First-principles data

GGA-PBEsol predicts that Sr₂ZrRuO₆ (strontium zirconium ruthenium oxide) (space group I4/m, tetragonal) (+2.4% uniaxial strain along [100]) has a mean density of states in a window of roughly ±0.2 eV centred on E_F of 0.260 states/eV per atom, a spin polarization near the Fermi level of -93.69 %, a maximum site-projected spin moment of 1.060 μB, a strain energy of 4.184 meV/atom and a uniaxial normal stress (compression negative) of 4.478 GPa.
r2SCAN+D4 predicts that body-centered cubic potassium has a mean density of states in a window of roughly ±0.2 eV centred on E_F of 0.717 states/eV per atom, an avg. Fermi velocity v_F of 8.710 10⁵ m/s, a direction-averaged ω_p of 4.259 eV and a mean ρ_0 × λ over crystal directions of 22.78 10⁻¹⁶ Ω m². Experiment gives it a plasma energy of 3.9 eV.
LDA predicts that BaNi₂P₂ (barium nickel phosphide) (space group I4/mmm, tetragonal) (+2% biaxial strain in the (001) plane) has a mean density of states in a window of roughly ±0.2 eV centred on E_F of 0.722 states/eV per atom.
LDA predicts that TiO (space group P63/mmc) has a mean density of states in a window of roughly ±0.2 eV centred on E_F of 0.200 states/eV per atom, an avg. Fermi velocity v_F of 2.101 10⁵ m/s and a total energy with respect to the C2/m structure of 44.92 meV/atom.
BLYP gives BePbSeS (space group Pmm2, orthorhombic) (on the lattice of BeCdSeS) a mean density of states in a window of roughly ±0.2 eV centred on E_F of 0.068 states/eV per atom.
r²SCAN predicts that the Co-In-Tl compound Co₄InTl (space group P-6m2, hexagonal) (at 2 GPa) has a mean density of states in a window of roughly ±0.2 eV centred on E_F of 1.205 states/eV per atom, a spin polarization near the Fermi level of -73.03 % and a maximum site-projected spin moment of 1.928 μB.
GGA-PBE gives AuTe₂I (space group Pmma, orthorhombic) (-1% biaxial strain in the (001) plane) (remark: doubtful) a mean density of states in a window of roughly ±0.2 eV centred on E_F of 0.151 states/eV per atom.
LDA (VWN) predicts that the Ag-Cu-Pd-Sn compound AgCuPdSn (space group F-43m, cubic) (on the lattice of AgCuNiSn) has a mean density of states in a window of roughly ±0.2 eV centred on E_F of 0.297 states/eV per atom and an avg. Fermi velocity v_F of 11.04 10⁵ m/s.
GGA-PBEsol gives the Ta-Mo compound TaMo (space group Cmmm, orthorhombic) (-0.8% biaxial strain in the (001) plane) a mean density of states in a window of roughly ±0.2 eV centred on E_F of 0.667 states/eV per atom, an avg. Fermi velocity v_F of 6.990 10⁵ m/s, a strain energy of 2.026 meV/atom and a mean biaxial stress (tension positive) of -2.730 GPa.
RPBE predicts that CrAsBr (space group P-6m2) (on the lattice of MoAsBr) has a mean density of states in a window of roughly ±0.2 eV centred on E_F of 0.896 states/eV per atom, a spin polarization near the Fermi level of 1.36 % and a maximum site-projected spin moment of 3.038 μB.
GGA-PBE gives Ta₂VCN₂ (space group Amm2, orthorhombic) a mean density of states in a window of roughly ±0.2 eV centred on E_F of 0.211 states/eV per atom.
SCAN predicts that MoTiSi₂ (molybdenum titanium silicide) (space group P-6m2, hexagonal) has a mean density of states in a window of roughly ±0.2 eV centred on E_F of 0.423 states/eV per atom and an avg. Fermi velocity v_F of 4.303 10⁵ m/s.
WC predicts that cerium oxytelluride (space group I4/mmm, tetragonal) has a mean density of states in a window of roughly ±0.2 eV centred on E_F of 2.361 states/eV per atom, a spin polarization near the Fermi level of 99.81 % and a maximum site-projected spin moment of 0.905 μB.
GGA-PBE predicts that Sc₆CdB₂Sb (space group P4/mmm, tetragonal) has a mean density of states in a window of roughly ±0.2 eV centred on E_F of 0.735 states/eV per atom.
GGA-PBE predicts that C11b niobium disilicide has a mean density of states in a window of roughly ±0.2 eV centred on E_F of 0.314 states/eV per atom and an avg. Fermi velocity v_F of 6.682 10⁵ m/s.
GGA-PBE gives 1T-molybdenum disulphide a mean density of states in a window of roughly ±0.2 eV centred on E_F of 0.417 states/eV per atom.
r²SCAN gives LiRuP (lithium ruthenium phosphide) (space group P-62m, hexagonal) a mean density of states in a window of roughly ±0.2 eV centred on E_F of 0.276 states/eV per atom.
LDA gives TaVSe₅ (tantalum vanadium selenide) (space group Pm, monoclinic) (at 9 GPa) a mean density of states in a window of roughly ±0.2 eV centred on E_F of 0.652 states/eV per atom.
revTPSS gives Pt₂GeSi (space group Pmc2₁, orthorhombic) (+2% biaxial strain in the (001) plane, other dimensions held) a mean density of states in a window of roughly ±0.2 eV centred on E_F of 0.251 states/eV per atom.
LAK gives Hf₃ZrCN₃ (space group Pmm2, orthorhombic) (-3% biaxial strain in the (001) plane) a mean density of states in a window of roughly ±0.2 eV centred on E_F of 0.249 states/eV per atom.
LDA gives PbSi₃ (lead silicide) (space group Fmm2, orthorhombic) (remark: doubtful) a mean density of states in a window of roughly ±0.2 eV centred on E_F of 0.076 states/eV per atom.
GGA-PBE gives CrHfC2 (space group R-3m) (on the lattice of CrNbC2) a mean density of states in a window of roughly ±0.2 eV centred on E_F of 0.658 states/eV per atom, an avg. Fermi velocity v_F of 2.870 10⁵ m/s, a spin polarization near the Fermi level of 47.55 % and a maximum site-projected spin moment of 1.478 μB.
revPBE gives the Mo-Ru compound Mo₂Ru (space group Fm-3m, cubic) (on the lattice of Mo2Co) a mean density of states in a window of roughly ±0.2 eV centred on E_F of 0.976 states/eV per atom and an avg. Fermi velocity v_F of 4.902 10⁵ m/s.
WC gives Ge₂SiC (space group Pmm2, orthorhombic) (+2% uniaxial strain along [010]) a mean density of states in a window of roughly ±0.2 eV centred on E_F of 0.218 states/eV per atom, an avg. Fermi velocity v_F of 9.271 10⁵ m/s, a strain energy of 2.649 meV/atom and a uniaxial normal stress (compression negative) of 2.782 GPa.
rev-vdW-DF2 predicts that MoVTe₄ (molybdenum vanadium telluride) (space group P-6m2, hexagonal) (+1.5% biaxial strain in the (0001) plane, other dimensions held) has a mean density of states in a window of roughly ±0.2 eV centred on E_F of 0.288 states/eV per atom, a spin polarization near the Fermi level of -36.04 %, a maximum site-projected spin moment of 0.892 μB, a strain energy of 4.790 meV/atom and a mean biaxial stress (tension positive) of 2.000 GPa.
GGA-PBE gives rutile tungsten dioxide (space group P4₂/mnm, tetragonal) a mean density of states in a window of roughly ±0.2 eV centred on E_F of 0.298 states/eV per atom.
GGA-PBE gives the Ru-Fe compound RuFe (space group R-3m, rhombohedral) (remark: not the ground state) a mean density of states in a window of roughly ±0.2 eV centred on E_F of 1.206 states/eV per atom, an avg. Fermi velocity v_F of 3.893 10⁵ m/s, a spin polarization near the Fermi level of 0.34 %, a maximum site-projected spin moment of 2.097 μB and a total energy with respect to the Cmmm structure of -94.62 meV/atom.
LDA predicts that hcp Co (space group P63/mmc) has a mean density of states in a window of roughly ±0.2 eV centred on E_F of 0.929 states/eV per atom, a spin polarization near the Fermi level of -48.31 % and a maximum site-projected spin moment of 1.563 μB. Measurements on it find an ordered moment of 1.72 μB (for Co, 0 K, neutron diffraction).
r²SCAN gives Pt4GeSi (space group C2/m) (at 3 GPa) a mean density of states in a window of roughly ±0.2 eV centred on E_F of 0.234 states/eV per atom.
LDA gives SbNbS4 (space group P-6m2) (+1% biaxial strain in the (0001) plane) a mean density of states in a window of roughly ±0.2 eV centred on E_F of 0.651 states/eV per atom, a strain energy of 2.101 meV/atom and a mean biaxial stress (tension positive) of 1.742 GPa.
AM05 gives antifluorite magnesium plumbide (remark: doubtful) a mean density of states in a window of roughly ±0.2 eV centred on E_F of 0.087 states/eV per atom.
GGA-PBEsol gives Cu3Au-type Nb₃Si a mean density of states in a window of roughly ±0.2 eV centred on E_F of 1.022 states/eV per atom and an avg. Fermi velocity v_F of 3.348 10⁵ m/s.